DFT results

Within HISS, the (Be_Ga + V_O) complex in monoclinic Ga2O3 (CN(Ga site) = 6 O at 2.00 Å on average, CN(O site) = 3 Ga at 1.87 Å on average, total moment 1 μ_B in the 0 charge state and 0 μ_B in the -1 charge state, using the metastable structure of the 0 charge state) (remark: one charge is never the lowest (negative U); such values missed their lab check) is found to have an emission linewidth at 0 K for electron capture by the 0 charge state of 0.58 eV.